First-principles data

* In2PAs (P-4m2), +4.5% uniaxial strain along [001]: GFN1-xTB (tight binding) (remark: without LO-TO splitting) top zone-centre optical mode 322 cm-1
* α-chromium(III) oxide: DFT-PBEsol lattice parameter a 4.842 Å, unit cell dimension c 13.73 Å, mass density 5.432 g cm⁻³, average distance from each atom to its closest neighbor 1.938 Å, shortest O nearest-neighbour distance 1.938 Å, first-shell O bond distance (max.) 1.997 Å; vs experiment: a = 4.954, c = 13.584 Å (eskolaite, α-Al2O3 type, 299 K, X-ray diffraction), density = 5.21 g/cm³ (specific gravity)
* CuCoPtNi (Pmmm), +1.5% biaxial strain in the (100) plane, other dimensions held: PET-OMat-S (machine-learned potential) strain-induced change in total energy 6.392 meV atom⁻¹, average in-plane normal stress (+ tensile, − compressive) 5.334 GPa
* cubic perovskite lead metastannate (Pm-3m): BLYP electron effective mass 0.23 m0